DFT results

[PBEsol ΔSCF on HSE06 geometries] amorphous SiO2 capped with amorphous HfO2, Hf atom (bonded to 7 O at 1.96 to 2.40 Å; bonded to the added O; 0.1 Å into the amorphous SiO2 from the interface) at interstitial O (charge -2; 1.4 Å into the amorphous SiO2 from the interface) in a stack (remark: atoms' shifts narrowly missed their lab check; one small model of the interface; includes a wider rearrangement of the stack; the frozen core made Hf's shifts 21% too large in test molecules): Hf 4f BE shift vs. the same atom without the defect = -0.56 eV, initial-state term of ΔEB(Hf 4f) relative to the same atom in the defect-free model = -0.61 eV, final-state contribution to the Hf 4f core-level shift relative to the same atom without the defect = 0.05 eV